Calculations on half-Heusler ScPtSb with PBE yield a compression modulus of 113 GPa.
Calculations on HfPI (P3m1, trigonal) with PET-MAD-S 1.6+D3(BJ) (machine-learned potential) yield a compression modulus of 30 GPa.